C vacancy (V_C) near the SiO₂/4H-SiC(11̄00) interface, on the 4H-SiC side, 2.1 Å from interface 2, site with 4 Si nearest neighbors by HISS (remark: one site in one model; shallow levels aren't counted; the defect moves or rebonds away from this site) -> lowest-formation-energy charge state with the Fermi level at the valence band edge of 4H-SiC 2 e, stable charge q for a Fermi energy at the 4H-SiC conduction-band edge -2 e
4H-carborundum [P6₃mc], Ag interstitial, 4H polytype, charge 0, spin 1/2, about Cs symmetry, nucleus: Si with 4 C at 1.85 to 1.91 Å and 1 Si at 2.44 Å, 2.44 Å from the atom with the most spin by PBEsol on HSE06 geometries (remark: this charge is never the stable one; the isotropic part lacks core polarization) -> ²⁹Si Fermi contact term -26.4 MHz, axial spin-dipolar term b of the ²⁹Si A-tensor (A∥ = a_iso + 2b) -1.08 MHz
bilayer of GaSe-type Ga2SeTe (Te-Ga-Ga-Se from the bottom) on ZrSe2 in AbC CaaC stacking, stacking notation starts at the bottom, capitals mark anions, common in-plane lattice imposed on the layers by r²SCAN+rVV10 (remark: not checked against measurements; rough, as the gap is nearly or fully closed) -> energy relative to AbC AbbA stacking 79.00 meV per unit cell, vertical separation between the closest atomic planes of neighboring layers 3.948 Å, change in electrostatic potential from the bottom vacuum to the top vacuum -168.6 mV
hydroxylated bixbyite Y2O3(111), with 3.1 bridging OH per nm², O atom (in ClMoO2; bonded to Mo, and to Y of the surface) of reacted MoO2Cl2 (split into ClMoO2 (on O and Y) and Cl (on Y)), coverage 0.52 per nm² by r²SCAN ΔSCF on r²SCAN+rVV10 geometries (remark: its lab check passed, but had no case like this; other products may be lower) -> O 1s BE (vs. E_vac of the adsorbate-free surface, one-point calibration to experiment) 534.11 eV, ΔBE(O 1s) vs. the substrate peak 1.22 eV, initial-state term of ΔEB(O 1s) relative to the substrate line 1.44 eV, final-state component of the O 1s CLS (referenced to the substrate line) -0.22 eV
gaseous MoSF, name: fluorosulfidomolybdenum by binary-encounter-Bethe (BEB) theory on G0W0 levels//ωB97X-D3(BJ) (remark: not checked against measurements) -> maximum total EI cross section 10.3 Å², electron energy at the ionization cross section maximum 72 eV
α-cristobalite SiO2(101) with 4.9 single silanols per nm², etch step (*CH2)Si(CH3)3 + HF(g) → *CH3 + SiF(CH3)3(g) (HF breaking the last Si-C back bond), 1.63 nm² cell by HSE06-D3(BJ)//r²SCAN+rVV10 -> calculated electronic band gap of the thin slab prior to the step, with surface states included 6.50 eV, highest occupied orbital energy of the initial slab on the absolute vacuum scale -7.78 eV, energy of the lowest unoccupied state of the initial slab, referenced to vacuum -1.28 eV, calculated HOMO–LUMO gap of the thin slab at the transition state, including surface states 6.83 eV, calculated post-step slab gap (thin slab, incl. surface states, free of gaseous products) 7.46 eV, E_HOMO − E_vac of the slab (after the step, any gaseous product desorbed) -8.80 eV
interstitial H atom near the interface of HfO₂ with GaN(0001), 1.1 Å into the amorphous HfO2 from interface 1, the Ga face, (0001), of GaN against HfO2, bonded to 1 O at charge +1, bonded to 1 Ga + 1 Hf at charge -1, Fermi level at the VBM of GaN, against H2 molecules by r2SCAN (remark: one site in one model; not checked against measurements) -> formation energy of the +1 charge state -2.37 eV
amorphous phase of In-Ga-Zn-O with 3:1:1 cation stoichiometry, O atom (bonded to 2 In, 1 Ga and 1 Zn; 3.50 Å from the defect) at interstitial H (charge +1; as a hydroxyl; nearest metals Ga at 2.4 Å, In at 2.6 Å, Ga at 2.6 Å, In at 2.9 Å and In at 2.9 Å) by HSE06 on r²SCAN geometries (remark: such values missed their lab check; a learned potential made the glass) -> C_Q(¹⁷O) 3.33 MHz
[Zn(C₅H₇NO₄)(H₂O)₄] dissolved in water, octahedral, singlet, ligand bound by 1 amine N and 1 carboxyl O; ligand, in any protonation state: L-glutamate by B3LYP-D4/C-PCM with 12 explicit outer waters -> ⟨r(Zn–O_carboxyl)⟩ 2.100 Å, Zn–N(ligand amine) distance (mean) 2.138 Å, average Zn–O distance to the coordinated water molecules 2.153 Å, number of hydrogen bonds donated to outer-sphere water molecules 5, no. of H-bonds accepted from outer H₂O 7
Ti₂AlC [P6₃/mmc], Cl interstitial, p(Cl₂) = 1 bar, compound formation neglected by r²SCAN+rVV10 on rescaled r²SCAN geometries (remark: not checked against measurements) -> base-10 logarithm of the solid solubility of chlorine at 100 °C in atoms per matrix atom -12.9, base-10 logarithm of the solid solubility of chlorine at 400 °C in atoms per matrix atom -9.5, base-10 logarithm of the solid solubility of chlorine at 800 °C in atoms per matrix atom -7.8
protonolysis reaction YCl₃(g) + HCOOH(g) → Y(HCOO)Cl₂(g) + HCl(g) by ωB97M-V//ωB97X-D3(BJ) (remark: this method missed its lab check on transition metals' reaction enthalpies) -> heat of reaction ΔH at 298 K -51.8 kJ mol⁻¹, ΔrG(100 °C, 1 bar) -42.8 kJ mol⁻¹, ΔrG(200 °C, 1 bar) -40.5 kJ mol⁻¹, ΔrG(300 °C, 1 bar) -38.4 kJ mol⁻¹, ΔrG(400 °C, 1 bar) -36.4 kJ mol⁻¹
activated complex in the gas-phase protolytic reaction between Al(CH₃)₂Cl and PH₃ that yields Al(CH₃)(PH₂)Cl and CH₄, S = 0 pathway by ωB97X-D3(BJ) -> H···C separation in the nascent bond 1.53 Å, Mayer bond index for the forming H-C bond 0.28
wurtzite beryllium monoxide, Zn atom occupying a Be lattice site, net charge -2 e by r²SCAN + T-matrix (remark: not checked against measurements; the defect's scattering is probably a little low; a charged defect's resonance can depend on the cell's size) -> ν_res, lowest resonant scattering frequency of phonons, sharp or broad, from phase shifts 4.1 THz
AgCl bulk phase [Fm-3m], etch reaction AgCl(s) + HCOOH(g) → Ag(HCOO)(g) + HCl(g) by HSE06-D3(BJ)//r²SCAN+rVV10 (remark: only r2SCAN+rVV10 has a lab check's verdict) -> overall reaction energy per atom removed 3.09 eV
dysprosium(III) oxide (Dy₂O₃) [Ia3̄], Ba atom occupying a Dy lattice site, 8a site, 6-fold coordinated by O, average neighbour distance 2.28 Å, at the chemical potentials giving the lowest formation energy, μ_Ba = -4.64 eV and μ_Dy = -7.83 eV referenced to the elements by r²SCAN with HSE06 band edges + a polaron self-interaction correction (remark: the guest's 4f shell is frozen; not checked against measurements) -> E_f(q = 0, EF = E_VBM) 2.28 eV
clean InN(0001)-2×2 with In adatoms, reaction PH3(g) → PH2* + H* (dissociative adsorption; PH2 goes to the In rest atom and H to the In adatom) at an adatom and the nearest rest atom (bare In and bare In), 1.30 nm² cell by rev-vdW-DF2//r²SCAN+rVV10 (remark: not checked against measurements; its electronic state is in doubt; the surface has already gained unpaired spins) -> precursor-state adsorption energy before reaction (negative = bound) -0.79 eV
rutile SnO2 [P42/mnm], interstitial Mg, charge +2, no free-carrier scattering, 1e20 defects/cm³ by PBEsol (partly with r²SCAN force constants) + T-matrix and Boltzmann transport (remark: the same calculation in r2SCAN missed its lab check on dopants that give free carriers; the defect's scattering is probably a little low) -> average defect scattering rate of 1.5 THz phonons from the force-constant difference alone 2.8 ns⁻¹, average defect scattering rate of 2 THz phonons from the force-constant difference alone 12 ns⁻¹, average defect scattering rate of 3 THz phonons from the force-constant difference alone 85 ns⁻¹, average defect scattering rate of 4 THz phonons from the force-constant difference alone 87 ns⁻¹, average defect scattering rate of 6 THz phonons from the force-constant difference alone 100 ns⁻¹, average defect scattering rate of 8 THz phonons from the force-constant difference alone 150 ns⁻¹
interstitial O near the interface of HfO2/SiO2 on Si(110), 4.1 Å into the amorphous HfO2 from interface 3, the second interface of SiO2 with HfO2, bonded to 2 Hf + 1 O at charge 0, bonded to 3 Hf at charge -2 by HSE06 (remark: one site in one model; one charge is only metastable; the defect moves or rebonds away from this site; its depth differs with its charge; this method missed its lab check) -> thermodynamic charge-state transition energy (0/-2) from the top of the silicon valence band -1.44 eV, thermodynamic transition level (0/-2), energy below the conduction band minimum of Si 2.57 eV, (0/-2) charge transition level above the VBM of amorphous HfO₂ 1.26 eV, depth of the (0/-2) defect level below the conduction band edge of amorphous HfO₂ 4.29 eV, (0/-2) charge transition level above the VBM of amorphous SiO₂ 1.80 eV, depth of the (0/-2) defect level below the conduction band edge of amorphous SiO₂ 5.67 eV
Mo(110)/a-Al₂O₃/Mo(110) MIM structure with 6.2 added oxygen atoms per nm², Mo atom (bonded to 2 O at 2.15 to 2.25 Å and 7 Mo at 2.54 to 3.12 Å; 3.0 Å from the defect's centre; in the electrode's outer plane) at La on Mo's site (0.6 Å outside the electrode's outer plane) in a stack by PBEsol ΔSCF on r²SCAN geometries (remark: atoms' shifts narrowly missed their lab check; one small model of the interface; the stack has a lower, rebuilt form) -> Mo 3d5/2 BE (vs. EF, calibrated to one measured line) 228.00 eV, Mo 3d core-level shift relative to the mean binding energy inside the defect-free electrode -0.12 eV, Mo 3d core-level shift in the initial-state approximation, relative to the average for atoms inside the electrode in the absence of the defect -0.05 eV, core-hole relaxation part of the Mo 3d chemical shift with respect to the average line inside the electrode in the pristine structure -0.07 eV
a-GaZnO (Ga:Zn = 2:1), O atom (neighbours Ga at 1.86 Å (which has 4 O), Ga at 2.03 Å (4 O), Zn at 2.03 Å (5 O), Zn at 2.07 Å (5 O); 3.77 Å from the defect) at an O vacancy with one H 3.6 Å away (charge -1; as H on metal; the missing O was bonded to 2 Ga and 1 Zn; the metals nearest to the vacant site are Ga at 1.5 Å, Ga at 1.6 Å, Zn at 2.1 Å, Ga at 3.2 Å and Ga at 3.2 Å) by r2SCAN (remark: such values missed their lab check; a learned potential made the glass; metals trap two of the electrons; includes a lasting rearrangement of the glass; the sign means little, as η is near 1) -> C_Q(¹⁷O) -2.72 MHz, η (EFG) 0.99
bimolecular gas-phase exchange Ta(CH₃)Cl₄ + Al(CH₃)₃ → Ta(CH₃)₂Cl₃ + Al(CH₃)₂Cl by r²SCAN-D4//ωB97X-D3(BJ) (remark: not checked against measurements) -> heat of reaction ΔH at 298 K -31.6 kJ mol⁻¹
substrate-free ZrO₂ film 6 cation layers thick, cut parallel to the (001) plane of the antipolar Pbca crystal, bare surfaces, (hkl) referred to 10.1 × 5.3 × 5.1 Å, 1 Si-for-Zr substitution per 53 Å² cell, dopants in the second cation layer by r²SCAN on r²SCAN+rVV10 geometries (remark: the same calculation in r2SCAN+rVV10 missed its lab check) -> dopant segregation energy referenced to the film's central layers (negative when segregation is favoured) -1.328 eV per Si
bimolecular oxidative-addition reaction between Pt(CH₂CHCH₂)₂(g) and CH₃OH(g) producing PtH(CH₂CHCH₂)₂(CH₃O)(g) by ωB97X-D3(BJ) (remark: a species has a lower, rearranged form) -> O–H distance in the product (broken bond) 2.62 Å, residual O···H Mayer bond order in the product after cleavage of that bond 0.00, newly formed Pt–O bond distance in the product 2.04 Å, MBO of the newly formed Pt–O bond in the product 0.62, newly formed Pt–H bond distance in the product 1.57 Å, MBO of the newly formed Pt–H bond in the product 0.85
a-InZnO (In:Zn = 1:3), O atom (bonded to 3 In and 1 Zn; 3.83 Å from the defect) at interstitial H (charge +1; as a hydroxyl; nearest metals Zn at 2.3 Å, Zn at 2.4 Å, In at 2.6 Å, In at 2.8 Å and In at 2.9 Å) by r2SCAN (remark: not checked against measurements; a learned potential made the glass; without the cell's charged background, about 0.2 eV higher per unit of positive charge; with the core hole its sign may differ) -> initial-state ΔBE(O 1s) vs. the O mean in the defect-free film 0.19 eV, ΔEB(O 1s, initial state) with respect to the same site in the defect-free cell 0.11 eV
Mg impurity in the coherent twin boundary (Σ3 [11̄0](111) symmetric tilt) of FCC Ir, replacing Ir, 3.12 solute atoms per nm² by PBEsol + Landauer transport (remark: the same calculation in r2SCAN missed its lab check on pure metals' clean boundaries; may not be converged) -> segregation-induced change in GB specific resistance 0.283 fΩ m², specific resistance 0.380 fΩ m², mean reflection coefficient for electrons 42.1 %, area-normalized Landauer conductance 1.108 ×10¹⁵ S/m²
aqueous [WO2(C3H2O4)2]²⁻, distorted octahedral, singlet, ligand bound by 4 carboxyl O; ligand, in any protonation state: malonate by B3LYP-D4/C-PCM with no outer waters -> highest harmonic vibrational frequency 3164 1/cm
F adatom on the mixed Ru/Si-terminated (110) surface of CsCl-type RuSi with 3.1 Cl per nm² preadsorbed, supercell area of 0.97 nm² by optB88-vdW//rev-vdW-DF2 (remark: the same calculation in rev-vdW-DF2 missed its lab check on clean surfaces) -> energy of adsorption (negative = exothermic) -4.88 eV, change in adsorption energy relative to the clean surface (positive = weaker binding) -0.08 eV
clean Al(111) surface, O atom (bonded to 3 Al of the surface) of reacted H2O2 (split into H2O (on Al) and O (on Al)), surface coverage 0.91 nm⁻² by PBEsol ΔSCF on r²SCAN+rVV10 geometries (remark: its lab check passed, but had no case like this; other products may be lower) -> O 1s binding energy (referenced to the Fermi level, calibrated to one measured line) 531.17 eV
amorphous In-Zn oxide (In:Zn = 2:1), O atom (bonded to 3 In at 2.05 to 2.12 Å), defect-free, quenched sample 5 by r2SCAN (remark: such values missed their lab check; a learned potential made the glass) -> C_Q(¹⁷O) 5.54 MHz, η (EFG) 0.34
OH-covered wurtzite ZnO(101̄0) with 3.0 terminal OH nm⁻², 3.0 bridging OH nm⁻² and 3.0 H₂O nm⁻², band of the Zn-O stretch of OH2 bonded to Zn (mixed with the antisymmetric Zn-O stretch of OH bonded to three Zn; 4 modes per cell), 1.3 nm² surface cell by r²SCAN+rVV10 (remark: not checked against measurements) -> out-of-plane IR intensity per cell 24 km/mol
bare Ru(0001), band of the bend of CH bonded to two C and Ru (the 6th highest in wavenumber of 7 such; 3 modes per cell) at the reacting site after the step RuCp2 → Ru(C5H5)* + C5H5*, 1.0 nm² cell by r²SCAN+rVV10 (remark: such values missed their lab check in r2SCAN+rVV10; the product may have lower forms) -> lower end of the band's harmonic frequency range 875 1/cm, harmonic wave number of the uppermost mode in the band 881 1/cm
Mo3Si [Pm-3n], Al on Mo's site, rich limits set by the pure elements or spontaneous vacancies, ignoring other compounds by r2SCAN (remark: not checked against measurements) -> dissolution energy of Al from bulk Al (Mo-rich) 0.91 eV, dissolution energy of Al from bulk Al (Si-rich) 0.47 eV